rhombohedral Y₈Sn₃BiTe₄ (space group R3̄m) was studied in r2SCAN+rVV10, where its mean Bader basin volume (Y) equals 17.3 Å³, its mean Bader basin volume (Sn) equals 42.5 Å³, its mean Bader basin volume (Bi) equals 43.2 Å³ and its mean Bader basin volume (Te) equals 42.5 Å³. C13H16Br2Zr (space group P-1) was studied in r2SCAN+rVV10, where its mean Bader basin volume (Zr) equals 13.0 Å³, its mean Bader basin volume (C) equals 10.3 Å³, its mean Bader basin volume (H) equals 6.6 Å³ and its mean Bader basin volume (Br) equals 39.2 Å³. Within r²SCAN, monoclinic Ca₃Pt₃Si (space group C2/m) is found to have a mean Bader basin volume (Ca) of 14.0 Å³, a mean Bader basin volume (Pt) of 32.0 Å³ and a mean Bader basin volume (Si) of 13.4 Å³. rhombohedral double perovskite lanthanum nickel manganite was studied in r2SCAN+U, where its mean Bader basin volume (La) equals 17.2 Å³, its mean Bader basin volume (Ni) equals 8.0 Å³, its mean Bader basin volume (Mn) equals 6.5 Å³ and its mean Bader basin volume (O) equals 11.3 Å³.